crystal; space group; system; method; result
niccolite (nickel arsenide); -; +2.25% biaxial strain parallel to (0001), zero out-of-plane strain; r2SCAN; "average nearest-neighbor distance ⟨dNN⟩ 2.468 Å; minimum distance from As to its nearest neighbors 2.468 Å; d_max from As to its first coordination shell 2.468 Å"
rhombohedral Cs₄CdSc₂Cl₁₂; R-3m, no. 166; +3.38% shear, axes [11-20] and [1-100]; HSE06; "average nearest-neighbor distance ⟨dNN⟩ 2.737 Å; minimum distance from Cs to its nearest neighbors 3.538 Å; d_max from Cs to its first coordination shell 3.989 Å"
monoclinic MgCdAgInS₄; Cm, no. 8; +5.4% shear, axes [001] and [010]; r2SCAN; "average nearest-neighbor distance ⟨dNN⟩ 2.458 Å; minimum distance from Mg to its nearest neighbors 2.401 Å; d_max from Mg to its first coordination shell 2.514 Å"
HfTa2Fe3; P4/mmm; on the lattice of NbTa2Fe3; r2SCAN; "average nearest-neighbor distance ⟨dNN⟩ 2.632 Å; mean distance d_avg of the 8 nearest atoms from the Hf site 2.718 Å"